Calculated properties

Within r2SCAN meta-GGA, tetragonal TaBiSe₄ (No. 88) is found to have a harmonic mean of the directional hole effective masses of 0.551 m0.
Within rSCAN, WTi3Si4 (Pmm2) (remark: doubtful: it includes the strain energy of another functional's geometry) is found to have a heat of formation of -0.36 eV/atom.
monoclinic InTlSr₂Cl₂Br₄ (No. 6) was studied in r2SCAN meta-GGA, where its average distance from In to its 4 nearest neighbors equals 3.142 Å and its average distance from Tl to its 4 nearest neighbors equals 3.252 Å.
tetragonal Pb₃S₂Se (No. 139) (at 1 GPa) was studied in GGA-PBEsol, where its average volume per atom equals 26.2 Å³ per atom.
Within r2SCAN meta-GGA, SrBi2ZrO6 (R3) (at 4 GPa) is found to have a computed energy gap of 3.49 eV.
MoWGe2Si2 (Cmmm) was studied in MS-PBEl, where its heat of formation equals -0.21 eV/atom.
CaSc2In3 (P4/mmm) was studied in PET-MAD-S 1.6 (machine-learned potential), where its average volume per atom equals 24.2 Å³ per atom.
Within GGA-PBEsol, monoclinic ordered La₂Sc₂Se₀.₅S₀.₅ (No. 12) is found to have a density of states N(E) averaged over approximately E_F ± 0.2 eV of 1.761 states/eV per atom, a shear modulus (VRH average) of 11.34 GPa, a Young's modulus E in the Hill approximation of 31.58 GPa, a ν_H of 0.392, a polycrystalline longitudinal sound velocity of 3.458 km s⁻¹ and a transverse elastic wave velocity in the polycrystal of 1.458 km s⁻¹.
orthorhombic Cd₂BeTe₃ (No. 36) was studied in PBEsol+D3, where its computed energy gap equals 1.30 eV.
Within r2SCAN meta-GGA, rhombohedral InLuB₂O₆ (No. 148) is found to have a calculated density of 6.184 g/cc, a nearest-neighbor distance averaged over all atoms of 1.545 Å, a cell length a of 4.887 Å, a c of 15.87 Å and a mean distance d_avg of the 6 nearest atoms from the In site of 2.177 Å.
Na3AsS4 (I-43m) was studied in GGA-PBEsol, where its average volume per atom equals 21.3 Å³ per atom.
tetragonal SnInCa₂ (No. 123) was studied in rVV10, where its density of states N(E) averaged over approximately E_F ± 0.2 eV equals 0.389 states/eV per atom.
Within SevenNet-l3i5 (machine-learned potential), monoclinic GaIn₂Au₃O₆ (No. 12) is found to have a heat of formation of -1.04 eV/atom.
Within HSE06 hybrid DFT, AlGa3P2As2 (P3m1) (at 4 GPa) is found to have a computed smallest direct gap of 1.815 eV.
tetragonal Ga₂PN (No. 123) was studied in r2SCAN meta-GGA, where its average volume per atom equals 13.3 Å³ per atom.
Within GGA-PBEsol, cubic ZnPtCoZr (No. 216) (remark: without LO-TO splitting) is found to have an ω_max(Γ) of 212 1/cm.
Within GGA-PBEsol, monoclinic In₃MgBa₂ (No. 8) (under biaxial strain of +0.75% in the (001) plane) is found to have an average volume per atom of 31.9 Å³ per atom.
Within r2SCAN meta-GGA, rhombohedral PtSr₂Se (No. 166) (remark: doubtful: two programs disagree under PBEsol) is found to have a calculated density of 6.225 g/cc.
Within r2SCAN-L, hexagonal Al₆Ga₂Mn (No. 189) is found to have a density of states N(E) averaged over approximately E_F ± 0.2 eV of 0.346 states/eV per atom.
Within HSE06 hybrid DFT, BaSrCdAs2 (Cmc21) is found to have a first-shell Sr bond distance (max.) of 3.630 Å.
trigonal Zr₆C₂B (No. 162) (with the lattice vectors of Zr₆C₂N) was studied in r2SCAN meta-GGA, where its phonon-limited in-plane resistivity ρ_ab at room temperature equals 32.20 micro-ohm cm, its 300 K lattice-scattering resistivity along c equals 47.88 micro-ohm cm, its electron-phonon coupling strength λ equals 0.316 and its electron mean free path (EMFP) at room temperature equals 4.999 nm.
orthorhombic HgCd₂S₂Te (No. 44) (under biaxial strain of +3% in the (010) plane) was studied in GGA-PBEsol (remark: without LO-TO splitting), where its ω_max(Γ) equals 259 1/cm.
Within rMS-RPBEl, Be4Te3O (P-43m) is found to have a heat of formation of -0.57 eV/atom.
Within DFT-LDA, CaGa2S3Se (P1) is found to have an average volume per atom of 22.1 Å³ per atom.
Within HSE06 hybrid DFT, hexagonal IrNaTe₂ (No. 194) (under biaxial strain of +1.5% in the (0001) plane) is found to have an out-of-plane strain normal to (0001) of -1.312 %.
monoclinic SnCuLaS₃ (No. 11) (biaxially strained by +2% in the (001) plane, cell otherwise fixed) was studied in r2SCAN meta-GGA (remark: doubtful: it relaxed to a cell whose proportions differ from the given one's by over 8%), where its computed smallest direct gap equals 1.872 eV.
Within MS2, orthorhombic Sc₂SrS₂Se₂ (No. 66) (remark: doubtful: it includes the strain energy of another functional's geometry) is found to have a heat of formation of -1.84 eV/atom.
Within OFR2, BaPdZn2 (R-3m) (+3.6% biaxial strain in the (0001) plane) is found to have a density of states N(E) averaged over approximately E_F ± 0.2 eV of 0.532 states/eV per atom, a ⟨v_F⟩ of 5.346 10⁵ m/s, an energy difference ΔE with respect to the unstrained lattice of 26.91 meV per atom and a mean biaxial stress (tension positive) of 4.899 GPa.
cubic SnAgZr (No. 216) was studied in PET-OMat-S (machine-learned potential), where its polycrystalline longitudinal sound velocity equals 4.192 km s⁻¹, its transverse elastic wave velocity in the polycrystal equals 2.038 km s⁻¹ and its Debye temperature derived from elastic moduli equals 239.5 K.
tetragonal NbHf₂CN₂ (No. 139) was studied in GGA-PBEsol, where its density of states N(E) averaged over approximately E_F ± 0.2 eV equals 0.278 states/eV per atom, its shear modulus (VRH average) equals 180.3 GPa, its Young's modulus E in the Hill approximation equals 447.0 GPa, its C11 equals 552.3 GPa, its C12 equals 245.6 GPa and its C13 equals 107.0 GPa.
MgGeTe2 (R-3m) was studied in WC, where its average volume per atom equals 26.0 Å³ per atom.
Within GGA-PBEsol, cubic Na₃SeO₄H (No. 215) (remark: doubtful) is found to have a harmonic mean of the directional hole effective masses of 1.734 m0.